DFT results

amorphous InGaZnO4 of low density (5.53 g/cm³), O atom (of a hydroxyl; neighbours In at 2.15 Å (which has 6 O), In at 2.19 Å (6 O), In at 2.48 Å (6 O); H at 0.964 Å; 0.96 Å from the defect) at interstitial H (charge +1; as a hydroxyl; nearest metals In at 2.6 Å, Zn at 2.7 Å, In at 2.8 Å, Ga at 3.0 Å and In at 3.1 Å); HSE06 on r2SCAN geometries (remark: such values missed their lab check; a learned potential made the glass); NQCC C_Q for ¹⁷O: -7.42 MHz; η (EFG): 0.38
reaction Cu(hfac)(cod)* → Cu(CF3C(O)CC(CF3)O)(cod)* + H* on Cu(111), cod: 1,5-cyclooctadiene, hfac: hexafluoroacetylacetonate; harmonic transition-state theory on rev-vdW-DF2 (remark: this method missed its lab check on barriers; only an estimate, as no saddle converged); log10(k_1/s⁻¹), forward step, T = 200 °C: 2.7; log10(k_1/s⁻¹), forward step, T = 300 °C: 4.5; log10(k_1/s⁻¹), forward step, T = 400 °C: 5.8; log10 of the reverse rate constant in s⁻¹ at 300 °C, per site at unit coverages: 6.4; log10 of the reactive sticking coefficient at 300 °C: -4.8
fluorinated monoclinic ZrO2(-111), with 18.0 F per nm², reaction Zr* + 4 F* + 2 pyridine(g) → Zr vacancy + ZrF4(py)2(g) (py = pyridine) at a top Zr atom (originally bonded to already come out onto the surface, 6.4 Å from its site, and has 6 F), in a rebuilt form of the surface, 1.33 nm² cell; ωB97M-V//r2SCAN+rVV10 (remark: not checked against measurements; the surface has many rebuilt forms, and lower ones may exist; the surface is metastable, as it has a lower form); net reaction energy per atom removed: 0.37 eV
a-In–Ga–Zn–O with cation ratio In:Ga:Zn = 1:1:4, 12 Ga atoms, pristine, quenched model 2; r2SCAN with semicore states (remark: such values missed their lab check; a learned potential made the glass); average magnitude of the ⁷¹Ga quadrupole coupling constant C_Q over all Ga atoms: 16.7 MHz; site-averaged magnitude of the ⁷¹Ga NMR quadrupolar coupling C_Q (11 sites with 4 O in the first coordination shell): 16.3 MHz
Ga dangling bond back-bonded to three N atoms near the interface of Si3N4 on the polar faces of Al0.25Ga0.75N, 0.6 Å from interface 1 on the Al0.25Ga0.75N side, metal-face Al0.25Ga0.75N(0001) in contact with Si3N4; TASK (remark: one site in one model; shallow levels aren't counted; the defect moves or rebonds away from this site); stable charge state at the VBM of Al0.25Ga0.75N: 1 e; favored charge state under n-type-limit conditions, E_F = E_C of Al0.25Ga0.75N: -1 e
gas-phase reaction NH3 + cyclo[OSiH2OSiH2OSiH2OSiH2] → NH2SiH2OSiH2OSiH2OSiH2OH, second reactant: a molecular model of a siloxane ring of four Si; surface modeled: silica; transition-state theory with Eckart tunneling on ωB97M-V//ωB97X-D3(BJ) (remark: not checked against measurements); log10 of the reaction efficiency k/k_coll at 100 °C in the high-pressure limit: -21.8; log10 of the reaction efficiency k/k_coll at 200 °C in the high-pressure limit: -18.1; log10 of the reaction efficiency k/k_coll at 300 °C in the high-pressure limit: -15.7; log10 of the reaction efficiency k/k_coll at 400 °C in the high-pressure limit: -14.0
amorphous SiO2 film surface with an areal OH density of 4.1/nm², reaction [C2F3O2]* + MoO2Cl2 → Cl* + [C2F3O2]MoO2Cl at a full inhibitor layer of CF3COOH (bound by CF3COOH + OH* → C2O2F3* + H2O; 3.4 per nm²), less one molecule per cell,, 1.45 nm² supercell, gas pressure 10 Pa; transition-state theory on optB88-vdW//r2SCAN+rVV10 (remark: not checked against measurements; an unconfirmed saddle; one patch of a glass that a learned potential made; the slab has a lower form; with estimated vibrations); log10 of net reaction events per site per second at 250 °C, disregarding competing reactions: -8.5; log10 of net reaction events per site per second at 400 °C, disregarding competing reactions: -6.9; log10 of net reaction events per site per second at 550 °C, disregarding competing reactions: -5.8
lone tungsten adatom on a pseudomorphic Ag monolayer film on Ru(0001); RPBE (remark: the same calculation in r2SCAN+rVV10 missed its lab check on metal adatoms; the adatom is metastable, as it's lower once it enters or rearranges the surface; the added element's arrangement is assumed); E_ad, free-atom reference (negative for exothermic adsorption): -1.934 eV
bare Mo(110), reaction [C5H13O2Si]* + Ru(tmm)(CO)3 → [C5H13O2Si]Ru(tmm)(CO)2* + CO (Ru(tmm)(CO)3 = tricarbonyl(trimethylenemethane)ruthenium) at a full inhibitor layer of trimethoxy(propyl)silane (bound by Si(nPr)(OMe)3 → SiC5H13O2* + CH2O* + ½ H2; 2.0 per nm²), 1.54 nm² cell, gas at 10 Pa; transition-state theory on r2SCAN+rVV10 (remark: not checked against measurements; from a constrained structure, not a true saddle; the final products' energy is unknown; with estimated vibrations); log10 of net reaction events per site per second at 150 °C, disregarding competing reactions: -18.2; log10 of net reaction events per site per second at 250 °C, disregarding competing reactions: -15.3; log10 of net reaction events per site per second at 350 °C, disregarding competing reactions: -13.3
amorphous Ga2O3, O atom (bonded to 3 Ga; 2.94 Å from the defect) at an O vacancy holding one H (charge +1; as H on metal; the missing O was bonded to 3 Ga; nearest metals Ga at 1.8 Å, Ga at 2.0 Å, Ga at 2.3 Å, Ga at 3.1 Å and Ga at 3.2 Å); DFT (r2SCAN) (remark: such values missed their lab check; a learned potential made the glass); NQCC C_Q for ¹⁷O: 4.68 MHz; η (EFG): 0.27
rutile GeO2 [#136], B substitutional on Ge (B_Ge); DD-RSH-CAM (remark: this method missed its lab check on levels); ZPL energy for electron capture by the 0 charge state: 3.04 eV; structural relaxation energy after a defect of charge 0 captures an electron: 1.50 eV; average phonon energy for electron capture in charge state 0: 62 meV; HR factor S, lower limit (e⁻ capture, charge state 0): 24.0; configuration-coordinate crossing-point barrier for electron capture by the 0 charge state: 0.40 eV; PL peak position for radiative electron capture by the 0 charge state: 1.54 eV
a-In–Ga–Zn–O with cation ratio In:Ga:Zn = 3:1:2, O atom (bonded to 2 In and 1 Zn at 1.94 to 2.20 Å), pristine, quenched model 3; DFT (r2SCAN) (remark: such values missed their lab check; a learned potential made the glass); NQCC C_Q for ¹⁷O: 3.38 MHz; η (EFG): 0.04
polar orthorhombic (Pca21) HfO2 with Sr on 3.12% of the cation sites and compensating vacancies on 1.56% of the O sites, (111) film at +2% biaxial strain, one quasi-random Hf31SrO63 cell, uniform polarization reversal through the tetragonal structure; DFT (r2SCAN) (remark: not checked against measurements; the tetragonal structure is no minimum here, so the path may pass by others); polarisation switching barrier: 49.5 meV per formula unit; energy offset of the reversed-polarization state from the starting state, without dopant migration: 18.0 meV per formula unit; ½ΔP on switching, c-axis component: 41.8 μC/cm2
Si vacancy with added H near the interface of SiO2 on Si(001) (model 3), 3.4 Å from interface 1 on the Si side; hybrid DFT (HSE06) (remark: one site in one model; a nearby site is lower; a lower state of another sort isn't counted; includes a wider rearrangement of the stack; not checked against measurements); energy change on passivation, with atoms exchanged with H2 molecules and the Fermi level at the centre of the silicon band gap (negative if energy is released): -0.43 eV
bare (-111) surface of the monoclinic polymorph of HfO2, ordered monolayer of the sulfonic acid C12H26O3S (R-SO3H → RSO3* + H*, R = dodecyl, H* on a surface anion), molecular coverage 4.58 nm⁻², 2 per periodic cell; optB88-vdW on rev-vdW-DF2 geometries (remark: not checked against measurements); ΔE_rxn per molecule (vs uncoated surface + gas, negative if favourable): -3.73 eV
cubic SrTiO3 [Pm-3m], interstitial W; DFT (r2SCAN) (remark: this charge state isn't settled); Bader charge of the W atom in charge state +1: 1.31 e
Si(100)-(2×1) passivated with one H per dimer atom, in which 6.8 H/nm² have been swapped for F, removal of one surface atom as SiF2(g), simulation cell with a 1.18 nm² cross-section parallel to the surface; HSE06//r2SCAN+rVV10 (remark: not checked against measurements; an upper bound); ΔE_removal at the most favorable site found, with any ligands drawn from the surface: 4.66 eV
dissociative electron attachment to gas-phase CF3CH=CF2 giving H⁻ + CF3CCF2, parent molecule: 1,1,3,3,3-pentafluoropropene; PBE0-D3(BJ)//ωB97X-D3(BJ) (remark: not checked against measurements); thermochemical threshold E_th(0 K): 4.31 eV
cleavage of the CFCFO–O bond in gas-phase (COF)2, parent molecule: oxalyl fluoride; ωB97M-V//ωB97X-D3(BJ) (remark: not checked against measurements; a ground state's spin is unsure); 0 K bond dissociation energy: 7.68 eV
wurtzite Al0.75Sc0.25N with Zr on 6.25% of the cation sites and compensating vacancies on 2.08% of the cation sites, (0001) film at -2% biaxial strain, one quasi-random Al32Sc12Zr3N48 cell; r2SCAN+rVV10 (remark: this method missed its lab check); electronic dielectric constant in the basal plane: 5.03; electronic contribution-only relative permittivity ε_∞,33, 3 ∥ c: 5.28
gas-phase proton-transfer reaction Rh(CH2CHCH2)3 + CH3OH → Rh(CH2CHCH2)2(CH3O) + CH3CHCH2; ωB97X-D3(BJ); reaction entropy ΔS_r (298 K, 1 bar): 28.5 J/(mol K); ZPE contribution to the enthalpy of reaction: -5.1 kJ mol⁻¹
Si on Hf's site in a stack of orthorhombic Hf0.5Zr0.5O2 between TiN(111) electrodes with 5.6 more O per nm², 2.0 Å from the electrode's outer plane at interface 1, at a site bonded to 7 O, 6.3×10¹³ per cm²; DFT (PBEsol) (remark: one site in one model; the defect moves or rebonds away from this site); ΔN_Bader of the electrode due to the defect (positive for electrons gained): -0.48; net Bader charge of the Si atom: 0.88 e
wurtzite Al0.67Sc0.33N carrying Mg on the cation sublattice at 4.17% site occupancy and O on the anion sublattice at 4.17% site occupancy, cell and ions relaxed to zero stress, one Al30Sc16Mg2N46O2 SQS cell, single ferroelectric domain; r2SCAN+rVV10 (remark: this method missed its lab check); d33 piezoelectric coefficient: 30.9 pm/V; d31 piezoelectric coefficient: -10.8 pm/V; d15 piezoelectric coefficient: -2.2 pm/V; thin-film piezoelectric coefficient d33,f along c, substrate-clamped: 15.38 pm/V
interstitial H near the Si0.75Ge0.25/Si(001) interface, with the Si0.75Ge0.25 pseudomorphic, interface 1, 4.1 Å into the Si0.75Ge0.25, charge-dependent bonding: 1 Ge + 1 Si (q = +1), 1 Si (q = -1); hybrid DFT (HSE06) (remark: one site in one model); total spin moment in charge state 0: 1 Bohr magnetons; distance from the H atom to its nearest bonded neighbor, Si, in the 0 charge state: 1.629 angstrom; IAO charge on the hydrogen atom (q = 0): -0.11 e; largest atomic Hirshfeld spin population, on Si, charge state 0: 0.18 Bohr magnetons